Computed values

## bare α-Al2O3(0001), ordered monolayer of the carboxylic acid C12H22O2 (R-COOH → RCOO* + H*, R = undec-10-enyl, H* on a surface anion), 3.41 molecules per nm², 2 per cell
r2SCAN+rVV10 on rev-vdW-DF2 geometries results
remark: not checked against measurements
reaction energy per molecule (from the uncoated surface and the gas, negative if favourable): -3.17 eV

## bare Cu(111) substrate, ordered monolayer of the thiol C11H24S (R-SH → RS* + ½ H2, R = undecyl), 4.55 molecules per nm², 1 per cell
BEEF-vdW on rev-vdW-DF2 geometries results
remark: not checked against measurements; without the metal adatoms that real thiolates bind
reaction energy per molecule (from the uncoated surface and the gas, negative if favourable): -1.42 eV

## HfO2(-111) (monoclinic, clean surface), ordered monolayer of the amine C8H19N (R-NH2 → RNH2*, R = octyl), 4.58 molecules per nm², 2 per cell
BEEF-vdW on rev-vdW-DF2 geometries results
remark: not checked against measurements
reaction energy per molecule (from the uncoated surface and the gas, negative if favourable): -1.14 eV

## bare Ru(0001) substrate, ordered monolayer of the thiol C7H8S (R-SH → RS* + ½ H2, R = benzyl), 3.97 molecules per nm², 2 per cell
optB88-vdW on rev-vdW-DF2 geometries results
remark: not checked against measurements
reaction energy per molecule (from the uncoated surface and the gas, negative if favourable): -2.60 eV